Computed values

When substrate-free 1L 2H-MoSe2 with one I adatom is calculated with DFT-HSE06 (remark: such sites, shapes and spins missed their lab check), the height of the I atom above the sheet's outer atomic plane (charge 0) is 2.93 Å, the Bader charge of the I atom (charge 0) is -0.20 e, the net spin moment (charge -1) is 0.0 μB, the distance from the I atom to its nearest neighbour, Se (charge -1) is 3.49 Å, the height of the I atom above the sheet's outer atomic plane (charge -1) is 2.95 Å and the Bader charge of the I atom (charge -1) is -0.65 e.